Calculated properties

Formula & System & Method & Remark & Molecular adsorption energy (negative if bound) [eV] \\
\hline
amorphous Al2O3 surface with 7.2 F atoms per nm² & bis(cyclopentadienyl)ruthenium adsorbed, 1.11 nm² cell & ωB97M-V//r2SCAN+rVV10 & not checked against measurements; one patch of a glass that a learned potential made; the slab has a lower form & -1.06 \\
amorphous HfO2 with 6.7 OH per nm² & H2O adsorbed on a full inhibitor layer of 1-octanethiol (bound by OctSH + OH* → C8H17S* + H2O; 4.2 per nm²), 1.19 nm² cell & HSE06-D3(BJ)//r2SCAN+rVV10 & r2SCAN+rVV10 missed its lab check on layers' densities and losses; one patch of a glass that a learned potential made & -1.00 \\
clean Ru(0001) surface & tetrakis(dimethylamido)hafnium adsorbed on a full inhibitor layer of p-toluidine (bound by toluidine → C7H8N* + ½ H2; 1.9 per nm²), 1.57 nm² cell & r2SCAN+rVV10 & not checked against measurements & -0.88 \\
clean (100) surface of TiN & bis(ethylcyclopentadienyl)ruthenium adsorbed on a full inhibitor layer of diethyl disulfide (bound by Et2S2 → 2 C2H5S*; 2.8 per nm²), 1.78 nm² cell & optB88-vdW//r2SCAN+rVV10 & not checked against measurements; its electronic state is in doubt & -0.83 \\
alpha-cristobalite SiO2(101) with 4.9 surface Si-H sites/nm² & bis(cyclopentadienyl)ruthenium adsorbed, 1.63 nm² cell & optB88-vdW//r2SCAN+rVV10 & not checked against measurements & -0.60 \\
clean W(110) surface & Hf(NO3)4 adsorbed on a full inhibitor layer of butanethiol (bound by BuSH → C4H9S* + ½ H2; 6.1 per nm²), less one molecule per cell,, 1.48 nm² cell & rev-vdW-DF2//r2SCAN+rVV10 & not checked against measurements; the adsorbed precursor is ionized, so this holds only at about one per cell; the reference layer relaxed to a lower form & -1.00 \\
clean Cu(111) surface & H2O adsorbed on a full inhibitor layer of thiophene (bound by thiophene → C4H3S* + ½ H2; 4.7 per nm²), 1.48 nm² cell & optB88-vdW//r2SCAN+rVV10 & r2SCAN+rVV10 missed its lab check on layers' densities and losses; includes a rearrangement of the surface; the reference surface relaxed to a lower form & -0.28 \\
amorphous Si3N4 with 4.3 NH2 and 4.3 NH per nm² & tris(acetylacetonato)rhodium adsorbed, 2.33 nm² cell & HSE06-D3(BJ)//r2SCAN+rVV10 & not checked against measurements; one patch of a glass that a learned potential made; the slab has a lower form & -1.22 \\
native cobalt oxide, modelled as wurtzite CoO(0001) with 5.7 bridging OH/nm² & bis(acetylacetonato)dicarbonylruthenium adsorbed, 1.40 nm² cell & rev-vdW-DF2//r2SCAN+rVV10 & not checked against measurements; a lower, reacted state exists; this method nearly closes the oxide's gap & -0.77 \\